## the product complex of the gas-phase ligand exchange Rh(CH2CHCH2)3 + AlCl3 → Rh(CH2CHCH2)2Cl + Al(CH2CHCH2)Cl2, singlet
ωB97M-V//ωB97X-D3(BJ) results
remark: not checked against measurements
H(298 K) − ΣH(free reactants, 298 K): -103.0 kJ mol⁻¹

## Nb(C2H5)Br4···Zn(C2H5)Br product complex formed by gas-phase ligand exchange between NbBr5 and Zn(C2H5)2, spin singlet
PBE0-D3(BJ)//ωB97X-D3(BJ) results
remark: not checked against measurements
H(298 K) − ΣH(free reactants, 298 K): -117.8 kJ mol⁻¹

## reactant-side complex on the gas-phase pathway from Al(CH3)3 + Si(OH)(CH3)(OSiH3)2 to Al(OSi(CH3)(OSiH3)2)(CH3)2 + CH4, singlet; second reactant: a molecular model of a silanol beside a methyl; surface modeled: a low-k organosilicate
PBE0-D3(BJ)//ωB97X-D3(BJ) results
remark: not checked against measurements
H(298 K) − ΣH(free reactants, 298 K): -77.1 kJ mol⁻¹

## the product complex of the gas-phase abstraction MoO2Cl2 + SiCl3 → MoO2Cl + SiCl4, doublet
PBE0-D3(BJ)//ωB97X-D3(BJ) results
remark: not checked against measurements
H(298 K) − ΣH(free reactants, 298 K): -63.8 kJ mol⁻¹

## reactant complex of the gas-phase oxidative addition Ru(dmbd)(CO)2 + CH3OH → RuH(CH3O)(dmbd)(CO)2, singlet; dmbd: 2,3-dimethylbutadiene
PW6B95-D3(BJ)//ωB97X-D3(BJ) results
remark: not checked against measurements
H(298 K) − ΣH(free reactants, 298 K): -58.9 kJ mol⁻¹

## the reactant complex of the gas-phase protolysis Ir(Me-amd)(CO)2 + N2H4 → Ir(NH2NH)(CO)2 + HMe-amd, singlet; HMe-amd: N,N'-dimethylacetamidine, Me-amd: N,N'-dimethylacetamidinate
PW6B95-D3(BJ)//ωB97X-D3(BJ) results
remark: not checked against measurements
H(298 K) − ΣH(free reactants, 298 K): -24.1 kJ mol⁻¹

## ligand-transfer intermediate in the gas-phase reaction HfCl4 + AlH(CH3)2 → HfHCl3 + Al(CH3)2Cl, singlet state, after bond formation but before bond cleavage
ωB97M-V//ωB97X-D3(BJ) results
remark: not checked against measurements
H(298 K) − ΣH(free reactants, 298 K): -94.3 kJ mol⁻¹

## CuI···SiH2ClI product complex formed by gas-phase ligand exchange between CuCl and SiH2I2, spin singlet
PBE0-D3(BJ)//ωB97X-D3(BJ) results
remark: not checked against measurements
H(298 K) − ΣH(free reactants, 298 K): -146.3 kJ mol⁻¹

## TiHF3···SiF(CH3)3 product complex formed by gas-phase ligand exchange between TiF4 and SiH(CH3)3, spin singlet
ωB97M-V//ωB97X-D3(BJ) results
remark: not checked against measurements
H(298 K) − ΣH(free reactants, 298 K): -2.2 kJ mol⁻¹

## complex between the products CH3OH and Si(NH2)(OSiH3)3 of the gas-phase reaction of NH3 with Si(OCH3)(OSiH3)3, singlet; second reactant: a molecular model of a methoxy group; surface modeled: silica
r²SCAN-D4//ωB97X-D3(BJ) results
remark: not checked against measurements
H(298 K) − ΣH(free reactants, 298 K): 18.5 kJ mol⁻¹

## reactant complex of the gas-phase reaction CoCp(CO) + SiH(OSiH3)3 → CoH(Si(OSiH3)3)Cp(CO), triplet; second reactant: a molecular model of a hydride; surface modeled: silica
PBE0-D3(BJ)//ωB97X-D3(BJ) results
remark: not checked against measurements
H(298 K) − ΣH(free reactants, 298 K): -40.5 kJ mol⁻¹

## complex formed between TiCl4 and SiH3 prior to the gas-phase abstraction yielding TiCl3 and SiH3Cl, 2S+1 = 2
PW6B95-D3(BJ)//ωB97X-D3(BJ) results
remark: not checked against measurements
H(298 K) − ΣH(free reactants, 298 K): -6.8 kJ mol⁻¹